{"formula": "tetragonal NbRu", "case": "10 GPa", "xc": "PBEsol", "relative change in volume ΔV/V0 [%]": -3.561}
{"formula": "DyRhIn5", "sg": "P4/mmm, tetragonal", "xc": "PET-OMat-S (machine-learned potential)", "volume per atom [Å^3/atom]": 23.4}
{"formula": "MoSn2", "sg": "P6_222, hexagonal", "xc": "PBEsol", "volume per atom [Å^3/atom]": 19.1}
{"formula": "GeS", "case": "sheet", "xc": "r2SCAN", "electron affinity χ [eV]": 3.28}